DFT results

formula, space group, case, method, remark, result
HfO2, Pca2_1, "In-for-Hf substitution, spin magnetic moments of 1 and 0 μB in charge states 0 and -1, respectively", HISS, the same atoms are lower as another defect; the host itself traps this carrier about as well; this method missed its lab check, (0/1−) charge transition level above the VBM 1.13 eV; (0/1−) charge transition level below the CBM 5.84 eV
α-cristobalite SiO2(101) surface with 4.9 single silanol groups/nm², -, "reaction O-Sn(tBu)(NMe2)2* + NH3 → O-Sn(tBu)(NH2)(NMe2)* + HNMe2 (co-reactant's ligand exchange; following O-H* + Sn(tBu)(NMe2)3 → O-Sn(tBu)(NMe2)2* + HNMe2; the grafted Sn is bonded to one O of the surface), A_cell = 1.63 nm²", r2SCAN+rVV10, -, slab HOMO energy vs. vacuum before reaction -5.40 eV; lowest unoccupied orbital energy of the unreacted slab on the vacuum scale -1.45 eV; change in the supercell dipole moment along the outward surface normal from the pre-reaction surface to the TS 0.26 e Å
β-Si3N4, -, "S-for-N substitution, N site at Wyckoff 2c (3-fold axis), q = -1, without phonon–carrier scattering, defect density 1e20 cm⁻³", HSE06 (partly with r2SCAN force constants) + T-matrix and Boltzmann transport, the same calculation in r2SCAN missed its lab check on dopants that give free carriers; the defect's scattering is probably a little low; this method makes the pure crystal's conductivity far too high, avg. phonon-defect relaxation rate 1/τ_def (f = 2 THz) 0.58 ns⁻¹; avg. phonon-defect relaxation rate 1/τ_def (f = 3 THz) 7.7 ns⁻¹; avg. phonon-defect relaxation rate 1/τ_def (f = 4 THz) 12 ns⁻¹; avg. phonon-defect relaxation rate 1/τ_def (f = 6 THz) 180 ns⁻¹; avg. phonon-defect relaxation rate 1/τ_def (f = 8 THz) 170 ns⁻¹; avg. phonon-defect relaxation rate 1/τ_def (f = 12 THz) 140 ns⁻¹
β-Ga2O3, C2/m, "F on O's site next to Fe on Ga's site, charge 0, spin 2, on the O site with 3 Ga at a mean 1.91 Å and the Ga site with 6 O at a mean 2.00 Å, about C1 symmetry, nucleus: O with 2 Ga at 1.81 to 1.82 Å and 1 Fe at 1.98 Å, 1.98 Å from the atom with the most spin", r2SCAN on HSE06 geometries, in a test radical the isotropic part was over 25% off the all-electron value, isotropic hyperfine interaction with the oxygen-17 nucleus -15.4 MHz; ¹⁷O anisotropic hfi parameter (A∥ − a)/2 -1.11 MHz